First-principles data

r2SCAN meta-GGA run on Ca2RhNi2 [Immm] finished: near-Fermi-level density of states (DOS, window half-width ≈ 0.2 eV) = 0.565 states/eV per atom, ħω_p (directional average) = 3.485 eV, product of resistivity and electron mean free path, averaged over directions = 20.48 10⁻¹⁶ Ω m²
r2SCAN meta-GGA run on Sc3AlGeO8 [Cm] finished: static dielectric constant = 13.7
GGA-PBEsol run on orthorhombic Ba4Pd4Te3Se [#44] finished: near-Fermi-level density of states (DOS, window half-width ≈ 0.4 eV) = 0.175 states/eV per atom
PET-OMAD-S+D3(BJ) (machine-learned potential) run on trigonal CdBr2 [#156] finished: lowest Γ-point phonon frequency excluding acoustic modes (imaginary reported as negative) = 19.92 cm^-1
r²SCAN0 run on orthorhombic BaMg2As2 [#70] (remark: doubtful: it includes the strain energy of another functional's geometry) finished: ΔE relative to I4/mmm = 31.99 meV/atom
HSE06+D3 run on orthorhombic BrCl [#63], (100) in-plane biaxial strain of +1% finished: calculated smallest direct gap = 3.271 eV
PET-OMat-S (machine-learned potential) run on BaInP [P3m1] finished: lowest Γ-point phonon frequency excluding acoustic modes (imaginary reported as negative) = 83.55 cm^-1, lattice thermal conductivity (κ_xx + κ_yy + κ_zz)/3 at 300 K = 2.289 W/m·K, 300 K lattice thermal conductivity (LTC) transverse to the c axis = 2.390 W/m·K, phonon thermal conductivity along the c-axis at 300 K = 2.086 W/m·K, isotropic average of the lattice thermal conductivity tensor at 300 K in the absence of isotopic disorder = 2.292 W/m·K
GGA-PBEsol run on tetragonal YAu3P [#107] finished: calculated energy band gap = 0.00 eV